Computed values

aqueous species Au(C₂H₃O₂)₂(H₂O)₂⁺, square planar, singlet, ligand bound by 2 carboxyl O; ligand, in any protonation state: acetate / B3LYP-D4/C-PCM with 12 explicit outer waters / ⟨r(Au–O_carboxyl)⟩ 2.013 Å / average Au–O_w bond distance 2.016 Å / number of hydrogen bonds donated to outer-sphere water molecules 2 / number of HOH···solute hydrogen bonds from the outer waters 3